Simulation summary

r²SCAN+rVV10 run on Sr₈Ag₂P (space group #12) finished: average Bader volume of Sr = 41.6 Å³, average Bader volume of Ag = 51.9 Å³, average Bader volume of P = 44.7 Å³
r²SCAN run on EuB₆ (space group #221) finished: imaginary part of the dielectric constant due to interband transitions at 3 eV = 6.5, imaginary part of the dielectric constant due to interband transitions at 5 eV = 8.4
HSE06 run on RbAg(SeO4)2 (space group C2/m) finished: theoretical Eg^dir = 2.18 eV, bandgap calculated with spin–orbit coupling (SOC) = 2.14 eV
r²SCAN run on Mg2ZrCu (space group P4mm) finished: volume-normalized absorption cross section of a small nanosphere in water (400–700 nm) = 14 μm²/μm³, volume-normalized absorption cross section of a small nanosphere in water (700–1350 nm) = 6.5 μm²/μm³
r²SCAN run on PbZrO3 (space group P21/c) finished: occupation n_2p per O atom = 4.9, DOS-weighted average of E − E_VBM over occupied O 2p states = -2.23 eV
r²SCAN run on VIrSi (space group #216) finished: binding energy per atom relative to free atoms (SOC included) = 5.96 eV atom⁻¹
r²SCAN run on Y₂Co₅Ni₅ (space group #47) finished: μ_0M_s = 0.73 T, spin polarisation at the Fermi level = -60 %
r²SCAN run on TaCuSi (space group #74) finished: volume-normalized absorption cross section of a small nanosphere in water (400–700 nm) = 12 μm²/μm³, volume-normalized absorption cross section of a small nanosphere in water (700–1350 nm) = 4.5 μm²/μm³
r²SCAN run on Ce₃Rh₂Si₂ (space group #57) finished: N_5d(EF) of Ce in states/(eV·Ce atom) = 0.46, N_4f(EF) of Ce in states/(eV·Ce atom) = 1.51, N_4d(EF) of Rh in states/(eV·Rh atom) = 0.25, N_3p(EF) of Si in states/(eV·Si atom) = 0.22
r²SCAN+rVV10 run on Pd₃SnTe (space group #59) finished: total DOS at the Fermi energy calculated with SOC = 0.40 per eV per atom
r²SCAN run on Li8PoO6 (space group R-3) finished: VB1–VB2 splitting = 1.36 eV
r²SCAN run on BaCrSeO6 (space group C2) finished: B/G = 2.58, longitudinal sound velocity = 5.82 km s⁻¹, speed of sound (transverse waves) = 2.94 km s⁻¹, Debye velocity = 3.30 km s⁻¹, characteristic Debye temperature Θ = 409 K, κ_min = 1.1 W m⁻¹ K⁻¹